DFT results

r2SCAN+rVV10 run on amorphous Hf79Al21 oxynitride with 7% N (remark: a learned potential made the glass; this method failed its lab check; its conductivities tend to be low) finished: vibrational thermal conductivity at 100 K in the Allen–Feldman model = 0.392 W/(m·K), vibrational thermal conductivity at 150 K in the Allen–Feldman model = 0.550 W/(m·K), vibrational thermal conductivity at 200 K in the Allen–Feldman model = 0.675 W/(m·K), vibrational thermal conductivity at 250 K in the Allen–Feldman model = 0.769 W/(m·K), vibrational thermal conductivity at 400 K in the Allen–Feldman model = 0.926 W/(m·K), vibrational thermal conductivity at 500 K in the Allen–Feldman model = 0.976 W/(m·K)